Computed values

Task: estimate the r2SCAN+rVV10 result for TiHf3Se5Te3 (P3m1, No. 156).
Answer: formation energy -1.27 eV/atom

Task: estimate the optB86b-vdW result for Al4BAs5 (R3m, No. 160) (remark: doubtful: it includes the strain energy of another functional's geometry).
Answer: formation energy -0.26 eV/atom

Task: estimate the DFT-PBEsol result for Al4InSb3As2 (R3m, No. 160).
Answer: formation energy -0.18 eV/atom

Task: estimate the MACE-MPA-0 (machine-learned potential) result for Ni2RhSc3 (P4/mmm, No. 123).
Answer: formation energy -0.67 eV/atom

Q: What does optB88-vdW give for CdTlIr4Sr4Si2 (I4mm, No. 107) (remark: doubtful: it includes the strain energy of another functional's geometry)?
A: The formation energy is -0.47 eV/atom.

Q: What does DFT (r2SCAN) give for strontium indate (SrIn2O4) (P21/m, No. 11)?
A: The formation energy is -2.19 eV/atom.

Task: estimate the MS2 result for Ti4GaSi (I422) (remark: doubtful: it includes the strain energy of another functional's geometry).
Answer: formation energy -0.49 eV/atom

Q: What does DFT (r2SCAN) give for Al2YLa (Amm2, No. 38)?
A: The formation energy is -0.44 eV/atom.

Task: estimate the DFT (r2SCAN) result for Sn2Te2SeS (Pm, No. 6).
Answer: formation energy -0.24 eV/atom

Q: What does rVV10 give for Sc4Ba3O9 (R-3, No. 148) (remark: doubtful: it includes the strain energy of another functional's geometry)?
A: The formation energy is -3.47 eV/atom.

Q: What does PET-OMat-S (machine-learned potential) give for CuNiSrSi (R3m, No. 160)?
A: The formation energy is -0.39 eV/atom.

Q: What does DFT-PBEsol give for Ga5AlCo4Ir2 (I4/mmm, No. 139)?
A: The formation energy is -0.40 eV/atom.

Q: What does PET-OMat-S (machine-learned potential) give for Ga5InN5Sb (P3m1, No. 156)?
A: The formation energy is -0.22 eV/atom.

Task: estimate the SevenNet-0 (machine-learned potential) result for GaIn2YN4 (Pm, No. 6).
Answer: formation energy -0.43 eV/atom

Q: What does DFT-PBEsol give for SnPbSeTe (R3m, No. 160)?
A: The formation energy is -0.40 eV/atom.

Task: estimate the DFT (r2SCAN) result for Cr3Rb3SeS5 (Cm, No. 8).
Answer: formation energy -1.20 eV/atom

Q: What does DFT (r2SCAN) give for Sn3MgSr (I-4m2, No. 119)?
A: The formation energy is -0.34 eV/atom.

Task: estimate the hybrid DFT (HSE06) result for Cu3Ti3SiGe2 (P-62m, No. 189).
Answer: formation energy -0.46 eV/atom

Q: What does DFT-PBEsol give for WZn3N4 (I-42m, No. 121)?
A: The formation energy is -0.32 eV/atom.

Q: What does hybrid DFT (HSE06) give for ZnPdHfSi2 (I-4m2, No. 119)?
A: The formation energy is -0.54 eV/atom.

Q: What does rVV10 give for Y2H2Se3S (Pm)?
A: The formation energy is -1.23 eV/atom.

Task: estimate the DFT (LDA) result for RuW2TiN4 (P-3m1, No. 164) (remark: doubtful: it includes the strain energy of another functional's geometry).
Answer: formation energy -1.04 eV/atom

Q: What does BEEF-vdW give for Al3CoTa2 (R-3m, No. 166)?
A: The formation energy is -0.41 eV/atom.

Task: estimate the HSE06+D3(BJ) result for InSbS2Se (P21/m, No. 11).
Answer: formation energy -0.43 eV/atom